Computed values

Q: What does HSE06//r2SCAN+rVV10 give for the removal of one surface atom as GaCl3(g) on initially bare GaAs(110), after adsorbing 6.7 HCl per nm² (1.35 nm² cell) (remark: not checked against measurements; a rebuilt layer, which a real surface needn't reach; an upper bound)?
A: The removal energy (at the easiest site found, with any ligands taken from the surface) is 2.02 eV.

Task: estimate the rev-vdW-DF2//r2SCAN+rVV10 result for the removal of one surface atom as H2O(g) on initially bare anatase TiO2(001), after adsorbing 3.1 HCl per nm² (1.28 nm² cell) (remark: not checked against measurements; a rebuilt layer, which a real surface needn't reach; an upper bound; the starting surface has a lower form).
Answer: removal energy (at the easiest site found, with any ligands taken from the surface) 1.08 eV

Task: estimate the r2SCAN+rVV10 result for the removal of one surface atom as Ru(g) on initially bare Ru(10-10), after adsorbing 1.1 H per nm² (0.92 nm² cell) (remark: not checked against measurements; an upper bound; its electronic state is in doubt; r2SCAN+rVV10's magnetism here may be an artefact).
Answer: removal energy (at the easiest site found, with any ligands taken from the surface) 7.94 eV

Task: estimate the r2SCAN+rVV10 result for the removal of one surface atom as H2O(g) on clean (110) surface of rutile-phase GeO2 following HF adsorption to a coverage of 5.6 molecules/nm² (periodic surface cell, 1.07 nm² in area) (remark: not checked against measurements; an upper bound; sensitive to the slab's thickness).
Answer: removal energy (at the easiest site found, with any ligands taken from the surface) 3.68 eV

Task: estimate the HSE06//r2SCAN+rVV10 result for the removal of one surface atom as GeF(g) on Ge(100)(2×1)-H (one H atop each dimer atom) with 4.7 F per nm² substituted for H (periodic surface cell, 1.28 nm² in area) (remark: not checked against measurements; an upper bound).
Answer: removal energy (at the easiest site found, with any ligands taken from the surface) 4.33 eV

Task: estimate the RPBE//r2SCAN+rVV10 result for the removal of one surface atom as SiBr2(g) on initially bare Si0.5Ge0.5(100), with buckled dimers (p(2×2)), after adsorbing 8.2 Br per nm² (1.23 nm² cell) (remark: not checked against measurements; a rebuilt layer, which a real surface needn't reach; an upper bound; one random arrangement of the alloy).
Answer: removal energy (at the easiest site found, with any ligands taken from the surface) 1.67 eV

Task: estimate the r2SCAN+rVV10 result for the removal of one surface atom as Mo(g) on H-adsorbed Mo(100) (θ = 7.6 H/nm², initially adsorbate-free surface) (periodic surface cell, 0.79 nm² in area) (remark: not checked against measurements; an upper bound; r2SCAN+rVV10's magnetism here may be an artefact).
Answer: removal energy (at the easiest site found, with any ligands taken from the surface) 6.30 eV

Task: estimate the RPBE//r2SCAN+rVV10 result for the removal of one surface atom as NbF5(g) on initially bare NbN(100), after replacing 7.7 N per nm² by 3 F each (periodic surface cell, 0.78 nm² in area) (remark: not checked against measurements; a rebuilt layer, which a real surface needn't reach; an upper bound; r2SCAN+rVV10's magnetism here may be an artefact; the slab may be too thin).
Answer: removal energy (at the easiest site found, with any ligands taken from the surface) 2.61 eV